First-principles data

crystal & symmetry & system & functional & result \\
\hline
tetragonal AuPt$_2$Zn & I$\bar{4}$m2 & -3% biaxial strain in the (001) plane & rVV10 & density of states within about 0.2 eV of the Fermi energy 0.720 states/eV per atom; Fermi-surface average of v$_F$ 3.923 10⁵ m/s \\
tetragonal CuAgBr$_2$ & P$\bar{4}$m2 & - & MS0 & average volume per atom 26.2 Å3/atom \\
YLuNb2O8 & C2 & - & r²SCAN & hole effective mass (harmonic mean over directions) 1.823 m₀; Γ-point frequency of the computational cell's topmost phonon branch 811.5 cm^-1; ΔH$_{mix}$ relative to YNbO$_4$ (C2/c) and LuNbO$_4$ (C2/c) 1.250 meV/atom \\
tetragonal AuGaSe$_2$ & P4$_2$/m & - & HSE & heat of formation -0.50 eV/atom \\